crystal & case & theory & remark & thermodynamic transition level ε(-1/-2) relative to the 4H-SiC valence band maximum [eV] & -1/-2 transition level below the CBM of 4H-SiC [eV] & E(-1/-2) − EV, with EV of amorphous SiO2 [eV] & CTL (-1/-2) depth below the a-SiO2 CBM [eV] \\
\hline
interstitial C near the interface of SiO2 on the polar faces of 4H-SiC (model 3) & 0.6 Å into the amorphous SiO2 from interface 2, the C face, (000-1), of 4H-SiC against SiO2, bonded to 1 C + 1 O at charge +2, bonded to 1 C + 1 H + 1 O + 1 Si at charge -2 & HSE06 & one site in one model; a metastable level; includes a wider rearrangement of the stack; the defect moves or rebonds away from this site; a charge may be bound only by the small cell; this method missed its lab check & 2.81 & 0.32 & 5.43 & 2.04 \\